Simulation summary

Task: estimate the r2SCAN+rVV10 result for initially bare Ir(100), after adsorbing 10.2 F per nm² (1.18 nm² cell) (remark: from a provisional projection).
Answer: mean ICOHP of the intact back bonds to Ir before the modification (surface Ir bonded to 1 F of the added atoms) -1.62 eV and mean ICOHP of the intact back bonds to Ir after the modification (surface Ir bonded to 1 F of the added atoms) -1.58 eV